We ran MGGAC on LuHAt2 (P63/mmc) and found that its calculated band gap is 3.16 eV.
We ran DFT (PBEsol) on TiNb3S5Se3 (No. 156) and found that its density of states within about 0.4 eV of the Fermi level is 0.509 states/eV per atom.
When Sr2PtCu3 (No. 166) is calculated with hybrid DFT (HSE06), the density of states within about 0.2 eV of the Fermi level is 0.333 states/eV per atom, the shear modulus (Hill average) is 17.26 GPa, the Young's modulus (Hill average) is 47.41 GPa, the elastic constant C11 is 78.82 GPa, the elastic constant C12 is 56.95 GPa and the elastic constant C13 is 47.17 GPa.
When RhCu2Ga (No. 123) is calculated with SevenNet-0 (machine-learned potential) (remark: without LO-TO splitting), the top optical phonon is 222 cm⁻¹.
We ran DFT (r2SCAN) on Y2AlInO6 (No. 8) (remark: without LO-TO splitting) and found that its top optical phonon is 730 cm⁻¹.
When Rh (P63/mmc) is calculated with hybrid DFT (HSE06) (remark: doubtful), the density of states within about 0.2 eV of the Fermi level is 1.052 states/eV per atom.
We ran hybrid DFT (HSE06) on PdAu2Zn (No. 99) and found that its density of states within about 0.2 eV of the Fermi level is 0.232 states/eV per atom and its mean Fermi velocity is 11.12 10⁵ m/s.
When NbNi5 (No. 65) is calculated with optB86b-vdW, the volume is 11.6 Å³ per atom.
When CoFe4 (No. 12) is calculated with DFT (PBEsol) (remark: doubtful), the net moment is 0.49 μB per atom.
We ran SevenNet-l3i5 (machine-learned potential) on HfCuGeSi (No. 129) and found that its bulk modulus is 126 GPa.
When LiTaTe2 (P63/mmc) is calculated with DFT (LDA), the hole mass (harmonic mean over directions) is 0.776 m_e.
We ran hybrid DFT (HSE06) on Cu2CdSiS2TeSe (No. 1) and found that its mean distance from Te to its 4 nearest neighbours is 2.618 Å.